Task: estimate the mBEEF result for the (10-10) facet of Ca2Mg3Ir in No. 194 (15.3 Å film) (remark: doubtful: it includes the strain energy of another functional's geometry).
Answer: specific surface energy 0.7 J/m2

Q: What does DFT (PBEsol) give for Fe2GeO5 in No. 63?
A: The formation energy from the elements is -1.3 eV per atom.

Q: What does mBEEF give for Mg7BeC16 in Immm (middle pair) (remark: doubtful: it includes the strain energy of another functional's geometry)?
A: The pair interaction energy E_int (negative values indicate attraction) is -0.281 eV.

Task: estimate the DFT-LDA result for Bi substituting for Te (next to 3 Cd and 1 Mg) in Mg2Cd2STe3 in P1 (1 in 12) (remark: doubtful: it includes the strain energy of another functional's geometry).
Answer: substitution energy E_sub 2.0 eV

Task: estimate the DFT (r2SCAN) result for oxygen substituting for fluorine in RbF2 in No. 139 (1 in 16).
Answer: cell parameter a 3.905 Å, length of lattice vector c 7.486 Å, mean shortest interatomic distance from the doping site 1.421 Å and volumetric strain based on volume per atom 1.763 %

Task: estimate the DFT (PBEsol) result for Ti4NbGe3 in No. 140.
Answer: lowest optical phonon frequency at Γ (imaginary shown as negative) 107.5 1/cm

Task: estimate the DFT (r2SCAN) result for the (101) facet of Rb2TeBr6 in No. 87 (18.6 Å film).
Answer: E_vac − E_VBM 6.2 eV

Task: estimate the hybrid DFT (HSE06) result for the (11-20) facet of PtPdNi2 in No. 166 (8.0 Å film) (remark: doubtful: it includes the strain energy of another functional's geometry).
Answer: specific surface energy 1.9 J/m2